Simulation summary

Formula & Symmetry & Case & Theory & Remark & Surface energy [J/m2] \\
\hline
Co$_{5}$SiB$_{2}$ & I4/mcm & (102) slab & r²SCAN & - & 2.31 \\
GeSb$_{2}$Te$_{4}$ & R3m & (10$\bar{1}$7) slab & r²SCAN+D4 & may be polar & 0.36 \\
Mg15ZrSi16O48 & Cmm2 & (111) surface & r²SCAN & may be polar & 0.89 \\
NiHf$_{15}$O$_{32}$ (nickel hafnium oxide) & P1 & (1$\bar{3}$1) slab, ISPIN = 1 & r²SCAN & may be polar & 1.48 \\
BaTeO$_{4}$ & P2$_{1}$/c & (001) slab & r²SCAN & - & 0.50 \\
Na4CoO3 & Cc & (11-2) surface & r²SCAN+rVV10 & may be polar & 0.68 \\
Pr-Pt compound PrPt$_{5}$ & P6/mmm & (10$\bar{1}$0) slab & r²SCAN & - & 1.73 \\
Pd$_{5}$S$_{2}$ (palladium sulfide) & C2/c & (20$\bar{1}$) slab & r²SCAN & - & 0.73 \\